First-principles data

| Crystal | Case | Theory | Remark | Result |
|---|---|---|---|---|
| free-standing (011) slab of monoclinic (P21/c) Hf0.5Zr0.5O2 with 8 cation layers | layered order with Hf and Zr each on every other plane, no surface passivation | r²SCAN on r²SCAN+rVV10 geometries | not checked against measurements | surface formation energy (mean of both faces) 1.67 J m⁻²; ΔE_tot w.r.t. the bulk P21/c phase 488.7 meV per cation; absolute value of the vacuum-level discontinuity across the film 0.00 eV |
| a free-standing (100) film of 6 cation layers cut from antipolar orthorhombic (Pbca) HfO2 | indexed on a 10.0 × 5.2 × 5.0 Å cell, in-plane lattice relaxed, with areas as cut, bare | PBEsol on r²SCAN+rVV10 geometries | not checked against measurements | surface formation energy (mean of both faces) 1.93 J m⁻²; ΔE_tot w.r.t. the bulk P21/c phase 571.2 meV per cation; ΔE_bulk of the parent phase relative to the m-phase (P21/c) 42.3 meV per cation; absolute value of the vacuum-level discontinuity across the film 0.00 eV |